Computed values

aqueous etch step in which H2O, aided by the F⁻ ion, breaks the Si-O bond of the SiO2 model cluster Si(OH)2F-OSi(OH)3, 3 additional explicit water molecules, 1 M etchant, associative mechanism / ωB97M-V/SMD//B3LYP-D4 (remark: this method missed its lab check) / electronic energy of the post-reactive complex measured from the reactants at infinite separation: -83.5 kJ/mol
the aqueous cleavage of the Ge-O bond of GeCl(OH)2-OGeH3 (a cluster model of GeO2) by H2O2 (keeping its O-O bond), 3 further explicit waters, etchant at 1 mol/L, associative path / ωB97M-V/SMD//B3LYP-D4 (remark: this method missed its lab check) / electronic energy of the post-reactive complex measured from the reactants at infinite separation: -19.2 kJ/mol
HF-induced splitting of Si(OH)3-OSi(OH)F2 (SiO2 model cluster) at its Si–O bond with H3O⁺ as co-reactant under aqueous conditions, microsolvated by 3 additional H2O, c(preassociated etchant) = 1 mol/L, associative path / ωB97M-V/SMD//B3LYP-D4 (remark: this method missed its lab check) / electronic energy of the post-reactive complex measured from the reactants at infinite separation: -66.1 kJ/mol
H3PO4-induced splitting of Si(OH)3-OSiH3 (SiO2 model cluster) at its Si–O bond with H3O⁺ as co-reactant under aqueous conditions, microsolvated by 3 additional H2O, c(preassociated etchant) = 1 mol/L, associative path / ωB97M-V/SMD//B3LYP-D4 (remark: this method missed its lab check) / electronic energy of the post-reactive complex measured from the reactants at infinite separation: -30.5 kJ/mol